Computed values

## monoclinic Be<sub>15</sub>FeO<sub>16</sub> (Cm, #8), (001)-oriented surface
DFT-r2SCAN results
surface energy σ: 1.33 J m⁻²